| Compound | Symmetry | Case | Functional | Remark | Result |
|---|---|---|---|---|---|
| As₂Se₃ (amorphous) | - | one CO molecule, at rest in the lowest-energy site of one cell, centered 3.26 Å from the nearest atom of the pristine glass, shortest contact O–Se 3.35 Å | r²SCAN+rVV10 | a learned potential made the glass | QTAIM charge of the molecule -0.06 e; length of the intramolecular bond (r_intra) 1.140 angstrom; maximum atomic displacement of the glass 0.30 angstrom; strain energy stored in the glass 0.03 eV |
| Ta(110) (clean surface) | - | ordered monolayer of the alkyne C12H5F17 (R-C≡CH → RCC* + ½ H2, R = 1H,1H,2H,2H-perfluorodecyl), molecular coverage 3.72 nm⁻², 2 per periodic cell | rev-vdW-DF2 | this kind of calculation missed its lab check; such changes were mostly too negative | work function shift relative to the uncoated surface 0.82 eV |
| amorphous SiO2 with 4.1 OH per nm² | - | reaction O-Si(OMe)3* + H2O → O-Si(OH)(OMe)2* + MeOH (co-reactant's ligand exchange; following O-H* + Si(OMe)4 → O-Si(OMe)3* + MeOH; the grafted Si is bonded to one O of the surface), 1.45 nm² cell | ωB97M-V//r²SCAN+rVV10 with a CCSD(T) cluster correction | not checked against measurements; one patch of a glass that a learned potential made | adsorption energy prior to reaction, negative for binding -0.43 eV; reaction energy after desorption of the gaseous product, relative to the separated reactants 0.29 eV; reaction energy ΔE, separated reactants → adsorbed products (before desorption) -0.04 eV; ΔE_des of the gaseous product 0.34 eV |
| a 2-atom Fe cluster on monolayer WS2 | - | unreacted with the surface | PBEsol | the same calculation in r2SCAN+rVV10 missed its lab check; rests on an intact structure that is metastable against reacting with the surface | ΔE(upright or heaped − flat-lying) 0.73 eV |
| hydroxylated α-Al₂O₃(0001) surface with 15.3 bridging OH groups per nm² | - | C atom (in a molecule with no bond to the surface; bonded to 3 H and C; one of 6 alike) of intact adsorbed W(NtBu)2(NMe2)2, adsorbate coverage of 0.73 per nm² | HSE06 ΔSCF on r²SCAN+rVV10 geometries | its lab check passed, but had no case like this | BE(C 1s) relative to E_vac of the surface prior to adsorption (single-line experimental calibration) 289.12 eV |
| Si(100)-(2×1), with one F on each dimer atom | - | one impact of a neutral 35 eV Ar atom, incident along the normal, aimed at a point 0.1 Å from the highest atom, which is F, on a line that passes 0.11 Å from F 1.5 Å above the top and 0.60 Å from Si at the top, slab at 0 K, at the moment of the greatest force on the projectile | r²SCAN+rVV10 on r²SCAN geometries | not checked against measurements; one trajectory, not a mean | system potential energy measured from that of the unperturbed target and the free projectile 15.86 eV |
| ZrO₂:(Sc,H) in the polar Pca2₁ phase, 6.25% cation-site Sc and 3.12% anion-site H | - | no applied stress, random alloy modelled by one Zr₃₀Sc₂O₆₂H₂ SQS, single-domain, axis convention: 1 the longest axis, 3 parallel to P on the fluorite-referenced branch | HSE06 | not checked against measurements | stiffness tensor element c44 85 GPa; stiffness tensor element c55 80 GPa; stiffness tensor element c66 116 GPa |
| zincblende CdTe | - | Cr dopant on a Cd site (Cr_Cd), μ_tot(q = 0) = 4 μB, μ_tot(q = -1) = 5 μB | HISS | such values missed their lab check | vertical emission energy for radiative capture of an electron by the defect in charge state 0 0.11 eV; vertical optical transition energy for electron ionization at q = -1 0.46 eV; vertical emission energy for radiative capture of a hole by the defect in charge state -1 1.39 eV; Franck-Condon photoionization energy for hole release from charge 0 1.73 eV |
| bixbyite In2O3 | Ia-3 | Au on In's site, on the In site with 6 O neighbours at a mean 2.18 Å, net spin 1 μB at charge +1 and 0 μB at charge 0, in a metastable form at charge 0 | r²SCAN + one-dimensional multiphonon theory with HSE06 coupling | one charge is never the lowest (negative U); the host also self-traps holes; from an extrapolated curve; such values missed their lab check badly, and real capture can be far faster | hole-capture cross section of the 0 charge state at room temperature, direct multiphonon process 1.5e-15 cm² |
| NbN | #187 | vacancy-assisted In migration, substitutional on the N site, paired with V_N | r2SCAN | this method missed its lab check | Ea for diffusion at constant cv 2.69 eV |
| gaseous Rh(iPr-amd)(C2H4) | - | name: (N,N'-diisopropylacetamidinato)(ethylene)rhodium | ωB97M-V without VV10//ωB97X-D3(BJ) | not checked against measurements | α_iso (static, electronic) 26.1 Å^3 |
| NH₂NH adsorbed on the Mo(321) surface with 2.4 preadsorbed Cp ligands per nm² | - | lateral cell area: 1.67 nm² | RPBE//rev-vdW-DF2 | the same calculation in rev-vdW-DF2 missed its lab check on clean surfaces; the layer has a lower arrangement that the search missed; the clean surface's cell may differ in width | ΔE_ads relative to the clean surface (positive = weaker adsorption) 0.79 eV |